Computed values

Q: What does revPBE give for the (001) surface of rutile MoO2 (P42/mnm) (5.4 Å film)?
A: The WF is 3.84 eV.
Experiment gives MoO2 (P21/c) a work function of 5.9 eV (photoemission spectroscopy).